DFT results

Ga2MgCa2N4 in Cm by r2SCAN meta-GGA → enthalpy of formation -0.8 eV per atom
CoAg2LiF6 in I4/m, ISPIN = 1 by r2SCAN+U → density 5.84 g/cc
FeHf2H2 in I4/mmm by r2SCAN meta-GGA → enthalpy of formation -0.4 eV per atom
PdCl3 (palladium(III) chloride) in Immm by r2SCAN+rVV10 → volume 22 A^3/atom